crystal; space group; system; method; remark; result
Ba2PdPtTe2; Pc; -; DFT-LDA; doubtful: it includes the strain energy of another functional's geometry; energy of mixing ΔE_mix (reference states: BaPdTe and BaPtTe, both in space group I41md) 0.508 meV per atom
Mg₃RhAl₃Si₂; P6̄2m; -; GGA-PBEsol; -; "softest optical mode frequency at q = 0 (negative if unstable) 156.6 cm^-1; basal-plane resistivity due to electron-phonon scattering at 300 K 17.38 uOhm cm; e-ph resistivity at 300 K (I ∥ c) 14.07 uOhm cm; electron-phonon coupling constant λ 0.419; 300 K electron mean free path 8.356 nm"
Ba₂YAg₅S₆; C2/m; +1% biaxial (010) strain at constant perpendicular cell length; r2SCAN0; -; calculated VBM–CBM gap 3.02 eV
MgZn2SSe2; P3m1; -; GGA-PBEsol; without LO-TO splitting; highest optical phonon frequency at Γ 294 cm^-1